Computed values

HSE predicts that an interstitial hydrogen atom (H_i) in AlIn3As4 in #215 has a (+/-) level relative to the valence band maximum of 0.91 eV and a (+/-) level's depth below the conduction band minimum of 0.12 eV.
r²SCAN with HSE06 band edges gives W on Nb's site in Ba2InNbO6 in Fm-3m a (+/0) level relative to the valence band maximum of 4.14 eV, a (+/0) level's depth below the conduction band minimum of 0.98 eV, a (0/-) level relative to the valence band maximum of 4.59 eV and a (0/-) level's depth below the conduction band minimum of 0.53 eV.
HSE predicts that a nitrogen-on-selenium substitution (N_Se) in SnCsSe3 in #2 (on the 2i (0.19, 0.62, 0.61) site) has a (0/-) level relative to the valence band maximum of 1.61 eV and a (0/-) level's depth below the conduction band minimum of 0.28 eV.
r²SCAN with HSE06 band edges predicts that N on S's site in Sm2Ti2O5S2 in I4/mmm (remark: further charges may be stable; 4f levels left out) has a (0/-) level relative to the valence band maximum of 0.20 eV.
r²SCAN with HSE06 band edges predicts that a vacancy on the oxygen sublattice (V_O) in BaZn2P2O8 in #14 (site multiplicity 4, Wyckoff letter e, coordinates 0.44 0.65 0.62) (remark: further charges may be stable) has a (2+/0) level relative to the valence band maximum of 2.36 eV and a (2+/0) level's depth below the conduction band minimum of 3.76 eV.
HSE gives interstitial Zn in ZnWO4 in P2/c (remark: further charges may be stable) a (+/0) level relative to the valence band maximum of 3.94 eV and a (+/0) level's depth below the conduction band minimum of 0.45 eV.
r²SCAN+rVV10 with HSE06 band edges gives an interstitial boron atom (B_i) in 2H-tungsten diselenide (remark: further charges may be stable) a (+/0) level relative to the valence band maximum of 0.58 eV, a (+/0) level's depth below the conduction band minimum of 0.92 eV, a (0/-) level relative to the valence band maximum of 0.81 eV and a (0/-) level's depth below the conduction band minimum of 0.69 eV.
r²SCAN with HSE06 band edges predicts that a niobium-on-titanium substitution (Nb_Ti) in TiZr3O8 in #121 (remark: further charges may be stable) has a (+/0) level relative to the valence band maximum of 4.36 eV and a (+/0) level's depth below the conduction band minimum of 0.77 eV.
r²SCAN with HSE06 band edges gives a tungsten antisite on the zinc site (W_Zn) in WZnN2 in #194 (remark: further charges may be stable) a (2+/+) level relative to the valence band maximum of 0.04 eV.
r²SCAN with HSE06 band edges predicts that Cr on Zn's site in clinopyroxene ZnSiO3 in C2/c (site 4e at 0 0.77 0.25) has a (3+/2+) level relative to the valence band maximum of 0.16 eV.
DD-RSH-CAM gives a gold-on-silicon substitution (Au_Si) in zincblende GeSi a (+/0) level relative to the valence band maximum of 0.34 eV, a (+/0) level's depth below the conduction band minimum of 0.67 eV, a (0/-) level relative to the valence band maximum of 0.61 eV and a (0/-) level's depth below the conduction band minimum of 0.40 eV.
r²SCAN with HSE06 band edges predicts that an iron-on-lithium substitution (Fe_Li) in PrLiO2 in #14 (remark: further charges may be stable; 4f levels left out) has a (3+/2+) level relative to the valence band maximum of 0.64 eV.